Computed values

At the rMS-RPBEl level, a neutral Sc vacancy (site 1 of 2) in Sc3HfPt12 in P4/mmm (32-atom cell) shows a D(E) averaged from about 0.4 eV below to about 0.4 eV above E_F of 0.639 states/eV per atom.

At the r2SCAN-L level, monoclinic MgAgF4 in P2_1/c shows a D(E) averaged from about 0.4 eV below to about 0.4 eV above E_F of 0.330 states/eV per atom.

According to SOGGA, Ba2Mg6In in C2/m has a D(E) averaged from about 0.4 eV below to about 0.4 eV above E_F of 0.647 states/eV per atom.

At the r2SCAN level, a neutral V(Sn) center in trigonal YPdSn in P31m (supercell of 27 atoms) shows a D(E) averaged from about 0.4 eV below to about 0.4 eV above E_F of 0.460 states/eV per atom.

According to HSE06, a Ta(Ca) center (next to 12 Al, 3 Ca and 1 La) in rhombohedral Ca3LaAl8 in R3m (8.33% Ta doping) has a D(E) averaged from about 0.4 eV below to about 0.4 eV above E_F of 0.405 states/eV per atom.

According to r2SCAN, trigonal Nb3Mn7FeIn in P3m1 has a D(E) averaged from about 0.4 eV below to about 0.4 eV above E_F of 1.177 states/eV per atom.

At the vdW-DF3-opt1 level, cubic Hf6Zr2N in Fm-3m shows a D(E) averaged from about 0.4 eV below to about 0.4 eV above E_F of 1.084 states/eV per atom.

At the PBEsol level, a Sn(Ga) center (site 1 of 3) in orthorhombic Sr2Au3CuGa4 in C222 (substituted fraction x = 1/12) shows a D(E) averaged from about 0.4 eV below to about 0.4 eV above E_F of 0.428 states/eV per atom.

According to PBEsol, an Ir(Rh) center in cubic NbRhCu4 in F-43m (substituted fraction x = 1/4) has a D(E) averaged from about 0.4 eV below to about 0.4 eV above E_F of 0.394 states/eV per atom.

According to HSE06, a neutral Ga(Rh) center (5-fold site) in tetragonal Y2Rh3GaGe4 in P-4m2 (supercell of 30 atoms) has a D(E) averaged from about 0.4 eV below to about 0.4 eV above E_F of 0.302 states/eV per atom.

According to HSE06, Ru3Rh in P-6m2 has a D(E) averaged from about 0.4 eV below to about 0.4 eV above E_F of 0.691 states/eV per atom, a modulus of rigidity (Hill average) of 192.6 GPa, an E_VRH of 487.9 GPa, an elastic stiffness coefficient c11 of 617.6 GPa, an elastic stiffness coefficient c12 of 212.5 GPa and an elastic stiffness coefficient c13 of 197.9 GPa.

According to WC, cubic Cr3Al in Pm-3n has a D(E) averaged from about 0.4 eV below to about 0.4 eV above E_F of 0.665 states/eV per atom.

At the PBEsol level, a neutral V(N) center (site 4 of 4) in orthorhombic TiW4CN4 in Amm2 (supercell of 50 atoms) shows a D(E) averaged from about 0.4 eV below to about 0.4 eV above E_F of 0.385 states/eV per atom.

According to r2SCAN, a Sc(Ta) center in orthorhombic TaIrSi in Pnma (substituted fraction x = 1/8) has a D(E) averaged from about 0.4 eV below to about 0.4 eV above E_F of 0.352 states/eV per atom.

According to LDA, a Pd(Ni) center in triclinic Ca3NiGa3 in P-1 (substituted fraction x = 1/4) has a D(E) averaged from about 0.4 eV below to about 0.4 eV above E_F of 0.664 states/eV per atom.

According to optB88-vdW, a neutral Ti(Sn) center in cubic Ti6PdSn in Pm-3 (supercell of 32 atoms) has a D(E) averaged from about 0.4 eV below to about 0.4 eV above E_F of 1.383 states/eV per atom.

At the MS-B86bl level, O substituting for N (site 1 of 2) in Ta4CN3 in P-6m2 (1 in 12) shows a D(E) averaged from about 0.4 eV below to about 0.4 eV above E_F of 0.284 states/eV per atom.

According to PBEsol, trigonal Mg3Y3PdGa2 in P31m has a D(E) averaged from about 0.4 eV below to about 0.4 eV above E_F of 0.736 states/eV per atom.

At the r2SCAN level, rhombohedral TiInNi2O6 in R3 shows a D(E) averaged from about 0.4 eV below to about 0.4 eV above E_F of 0.205 states/eV per atom, a spin polarisation in the vicinity of the Fermi level of 99.05 %, a max. atomic spin moment m_s of 1.363 Bohr magnetons and an InNiO3–TiNiO3 mixing energy (R3c endmembers as reference) of 10.81 meV atom⁻¹.

According to r2SCAN, Zr substituting for Sr in SrHgSn in Cmc21 (1 in 8) has a D(E) averaged from about 0.4 eV below to about 0.4 eV above E_F of 0.338 states/eV per atom.

According to HSE06, a neutral Zn vacancy in Ti3ZnC2 in P63/mmc (48-atom cell) has a D(E) averaged from about 0.4 eV below to about 0.4 eV above E_F of 0.325 states/eV per atom.

At the r2SCAN level, a neutral V(Cu) center in cubic MgYNiCu in F-43m (supercell of 32 atoms) shows a D(E) averaged from about 0.4 eV below to about 0.4 eV above E_F of 0.656 states/eV per atom.

At the optB88-vdW level, a P(Se) center (site 3 of 6) in monoclinic Hf2Se3 in Cc (substituted fraction x = 1/24) shows a D(E) averaged from about 0.4 eV below to about 0.4 eV above E_F of 0.456 states/eV per atom.

According to PBEsol, an As(Pt) center in L12 PtNi3 in Pm-3m (substituted fraction x = 1/8) has a D(E) averaged from about 0.4 eV below to about 0.4 eV above E_F of 1.523 states/eV per atom, a net spin magnetisation per cell of 15.4 Bohr magnetons and a max. atomic spin moment m_s of 0.625 Bohr magnetons.